When MoCr7 (I4/mmm) (+2% biaxial strain in the (001) plane) is calculated with MACE-MPA-0 (machine-learned potential), the volume per atom is 12.8 A^3/atom.
When Ga4Al4TeSe7 (P3m1) (-2% uniaxial strain along [11-20]) is calculated with r²SCAN+D3(BJ), the frequency of the lowest Γ-point optical mode (negative values denote imaginary frequencies) is 12.60 1/cm.
When BiSbSSe₂ (C2/m, #12) is calculated with LDA, the volume per atom is 25.5 A^3/atom.
When CaSc₂O₄ (P2₁/m, #11) is calculated with GGA-PBEsol (remark: doubtful), the harmonic mean of the directional hole effective masses is 1.257 mₑ.
When B19 TiAu (Pmma, #51) is calculated with HSE06, the net magnetization is 0.66 μ_B/atom.
We ran GGA-PBEsol on ordered LiCl₀.₅I₀.₅ (I4̄2d, #122) ((001) in-plane biaxial strain of +3%) and found that its volume per atom is 25.8 A^3/atom.
When YPdZnGa₂ (I4̄m2, #119) is calculated with MACE-MPA-0 (machine-learned potential), the K0 is 75 GPa.
We ran HSE06 on Ni₂SiO₄ spinel and found that its net magnetization is 0.57 μ_B/atom.
When Ga3Al2Bi3Sb2 (C2) (+2.4% biaxial strain in the (001) plane) is calculated with r²SCAN (remark: without LO-TO splitting), the highest-frequency Γ mode without LO–TO splitting is 286 1/cm.
We ran WC on Ir2RhPt (Pmm2) and found that its density of states N(E) averaged over approximately EF ± 0.2 eV is 1.077 states/eV per atom and its ⟨vF⟩ is 4.424 10⁵ m/s.
When Eu₄Pt (P2/m, #10) is calculated with PET-OMat-S (machine-learned potential) (remark: without LO-TO splitting), the highest-frequency Γ mode without LO–TO splitting is 114 1/cm.
When LuInC₃N₆ (R3, #146) is calculated with LDA, the conduction-band effective mass is 0.71 mₑ.
When Cr4Ru (I4/m) (+2% biaxial strain in the (001) plane) is calculated with MS-PBEl, the volume per atom is 12.0 A^3/atom.
We ran rev-vdW-DF2 on Au₃Sn (Pmmn, #59) (remark: doubtful: it includes the strain energy of another functional's geometry) and found that its formation energy per atom is -0.06 eV/atom.
We ran PBEsol+D3(BJ) on Ag₂P₂O₇ (C2/m, #12) and found that its density of states N(E) averaged over approximately EF ± 0.4 eV is 0.317 states/eV per atom.
When Pt₅Ag₃ (R3̄m, #166) (lattice fixed to that of Pt₅Pd₃) is calculated with HSE06, the density of states N(E) averaged over approximately EF ± 0.2 eV is 0.395 states/eV per atom.